First-principles data

r²SCAN predicts that Y6Ge2SbS3 in C2/m has a formation enthalpy of -1.73 eV atom⁻¹.
r²SCAN gives Zr3Ti2Ni3 in P63/mcm a formation enthalpy of -0.33 eV atom⁻¹.
r²SCAN+rVV10 predicts that Ag3Se8Sn3 in R-3m has a formation enthalpy of -0.30 eV atom⁻¹.
r²SCAN predicts that Mg8Rh2Pt in C2/m has a formation enthalpy of -0.43 eV atom⁻¹.